Calculations on NbMoSi2 (P3m1) (on the lattice of NbMoAs2) with PBEsol yield an e-ph resistivity at 300 K (I ∥ ab) of 78.40 μΩ cm, a phonon-limited electrical resistivity ρc at 300 K of 142.2 μΩ cm, an electron-phonon interaction constant lambda of 0.466 and a mean free path le of conduction electrons at 300 K of 3.511 nm. With r2SCAN, we obtain for W2NbB2 (P4/mbm) an e-ph resistivity at 300 K (I ∥ ab) of 25.59 μΩ cm, a phonon-limited electrical resistivity ρc at 300 K of 42.27 μΩ cm, an electron-phonon interaction constant lambda of 0.799 and a mean free path le of conduction electrons at 300 K of 3.867 nm. Calculations on YTa2Ga4 (I4/mmm) with PBEsol yield an e-ph resistivity at 300 K (I ∥ ab) of 37.23 μΩ cm, a phonon-limited electrical resistivity ρc at 300 K of 21.93 μΩ cm, an electron-phonon interaction constant lambda of 0.361 and a mean free path le of conduction electrons at 300 K of 6.437 nm. Calculations on Mg2ScSn (P4/mmm) with r2SCAN yield an e-ph resistivity at 300 K (I ∥ ab) of 9.524 μΩ cm, a phonon-limited electrical resistivity ρc at 300 K of 11.51 μΩ cm, an electron-phonon interaction constant lambda of 0.167 and a mean free path le of conduction electrons at 300 K of 17.65 nm.